Crystal	Space group	Method	Formation energy from the elements [eV per atom]
CdS₄Zn₃	P4mm	LDA	-0.27
AlCa₂O₆Ta	P4/mmm	LDA	-3.42